Calculated properties

Calculations on rhombohedral intermetallic Ti4Mo2Mn7 (space group R-3m, #166) (NSP calculation) with DFT (r2SCAN) yield an E_f of 0.01 eV per atom.
With DFT (r2SCAN), we obtain for rhombohedral zinc nitride (Zn2N) (space group R-3m, #166) an E_f of 0.06 eV per atom.